Computed values

Formula & Space group & Case & Method & Result \\
\hline
Ge6Se5Te & C2/m & -3% biaxial strain in the (010) plane, other dimensions held & DFT-PBEsol & energy relative to the unstrained cell 21.00 meV/atom; mean in-plane stress, positive in tension -5.439 GPa \\
Bi4Te4SeS & P2/m & -1.5% uniaxial strain along [010] & rev-vdW-DF2 & energy relative to the unstrained cell 1.288 meV/atom; uniaxial stress, positive in tension -0.840 GPa \\
SnSi8C & R3m & -1.6% uniaxial strain along [11-20] & PET-OMat-S (machine-learned potential) & energy relative to the unstrained cell 1.794 meV/atom; uniaxial stress, positive in tension -1.758 GPa \\
MnFe4Al3 & P4/mmm & -1% uniaxial strain along [001] & PET-OMat-S (machine-learned potential) & energy relative to the unstrained cell 0.600 meV/atom; uniaxial stress, positive in tension -1.611 GPa \\
SnPbGe4Si10 & Amm2 & -0.75% biaxial strain in the (010) plane & PET-OMAD-S (machine-learned potential) & energy relative to the unstrained cell 1.256 meV/atom; mean in-plane stress, positive in tension -1.143 GPa \\
NbAs & I4_1md & +1.12% shear strain between [001] and [110] & HISS & energy relative to the unstrained cell 0.424 meV/atom; shear stress 0.806 GPa \\
FeSbTe & P2_1/c & +1.5% uniaxial strain along [100] & PET-OMAD-S (machine-learned potential) & energy relative to the unstrained cell 2.397 meV/atom; uniaxial stress, positive in tension 2.648 GPa \\
CaAl2S4 & I422 & +0.8% uniaxial strain along [100] & PET-OMAD-S (machine-learned potential) & energy relative to the unstrained cell 0.156 meV/atom; uniaxial stress, positive in tension 0.310 GPa \\
ordered TaW4.5Mo0.5 & P-3m1 & +1.6% biaxial strain in the (11-20) plane & PET-OMAD-S (machine-learned potential) & energy relative to the unstrained cell 10.25 meV/atom; mean in-plane stress, positive in tension 6.272 GPa \\
Chevrel-phase Mo3S4 & - & -2.25% uniaxial strain along [1-100], other dimensions held & CHGNet 0.3.0 (machine-learned potential) & energy relative to the unstrained cell 1.708 meV/atom; uniaxial stress, positive in tension -1.227 GPa \\
SnS2 & R-3m & +2.4% uniaxial strain along [1-100] & rev-vdW-DF2 & energy relative to the unstrained cell 4.249 meV/atom; uniaxial stress, positive in tension 2.459 GPa \\
CsSn2Br5 & I4/mcm & +3% uniaxial strain along [110], other dimensions held & CHGNet 0.3.0 (machine-learned potential) & energy relative to the unstrained cell 1.057 meV/atom; uniaxial stress, positive in tension 0.300 GPa \\
MgTaAu6 & P4/mmm & +1.2% biaxial strain in the (100) plane & PET-MAD-S 1.6 (machine-learned potential) & energy relative to the unstrained cell 1.041 meV/atom; mean in-plane stress, positive in tension 0.754 GPa \\
hcp Ni & P6_3/mmc & -3% biaxial strain in the (10-10) plane, other dimensions held & MACE-MPA-0 (machine-learned potential) & energy relative to the unstrained cell 31.50 meV/atom; mean in-plane stress, positive in tension -16.78 GPa \\
SnGe3Se2Te2 & Pm & +4.5% shear strain between [010] and [001] & rev-vdW-DF2 & energy relative to the unstrained cell 2.115 meV/atom; shear stress 0.418 GPa \\
MgCd2Zn4Te7 & R3m & -0.75% biaxial strain in the (0001) plane & MACE-MPA-0 (machine-learned potential) & energy relative to the unstrained cell 0.897 meV/atom; mean in-plane stress, positive in tension -0.598 GPa \\